First-principles data

With DFT-PBE, we obtain for a (100)-oriented surface of AlSc2N3 (Cmc21, no. 36) (thickness t = 16.0 Å) (remark: doubtful: it includes the strain energy of another functional's geometry) a surface energy of 1.51 J/m².

With MEAM (force field), we obtain for a (11-20)-oriented surface of PdCo (R-3m, no. 166) (thickness t = 7.9 Å) a surface energy of 2.04 J/m².

Calculations on the (11-20) surface of TaWN2 (P3m1) (4.5 Å film) with MACE-MPA-0 (machine-learned potential) yield a surface energy of 1.27 J/m².

Calculations on a (001)-oriented surface of AlInO3 (C2/m, no. 12) (thickness t = 5.9 Å) with PBE+D3(BJ) (remark: doubtful: it includes the strain energy of another functional's geometry) yield a surface energy of 1.45 J/m².

With DFT-PBE, we obtain for MoCr3 (Fm-3m, no. 225) a density of states within about 0.4 eV of the Fermi level of 0.774 states/eV per atom, a shear modulus (Hill average) of 115.4 GPa, a Young's modulus (Hill average) of 300.7 GPa, a highest zone-centre vibration of the computed cell of 268.6 cm⁻¹, a Drude plasma energy (mean over directions) of 5.491 eV and a resistivity times mean free path, ρλ (mean over directions) of 7.627 10⁻¹⁶ Ω m².

With DFT-PBE, we obtain for a Ga_Si center (site 2 of 2) in ScSi2NbO8 (I-4m2, no. 119) (1 in every 6 substituted) (remark: doubtful: the moment doesn't fit the electron count, so bands are partly filled on this k-mesh) a net spin moment of the cell of 0.614 μB and a largest spin moment on one atom of 0.041 μB.

Calculations on Ga3Al2As3Sb2 (R3m) with DFT-PBEsol (remark: without LO-TO splitting) yield a top optical phonon of 363 cm⁻¹.

With PET-OMAD-S+D3(BJ) (machine-learned potential), we obtain for zinc blende CdTe (F-43m, no. 216) an energy of formation of -0.27 eV per atom. As measured, it has a formation enthalpy of -22.1 kcal/mol, or -0.479 eV/atom (zincblende).

Calculations on a neutral Si_Sn center in ordered Sn0.125Si0.875 (Amm2, no. 38) (Sn-rich limit, 32-atom supercell) with DFT (LDA) (remark: doubtful: it includes the strain energy of another functional's geometry) yield a defect formation energy of -0.66 eV.

With DFT-PBE, we obtain for a (0001)-oriented surface of β-Ge3N4 (P63/m, no. 176) (thickness t = 4.6 Å) a calculated band gap of 0.36 eV.

Calculations on a (11-20)-oriented surface of wurtzite AlN (thickness t = 6.3 Å) with SCAN yield an electron affinity of 2.85 eV. In the lab, AlN (P63mc) shows an electron affinity of 1.9 eV.

Calculations on the (010) surface of LaYSc2O6 (Cm) (5.2 Å film) with DFT (LDA) yield an electron affinity of 1.82 eV.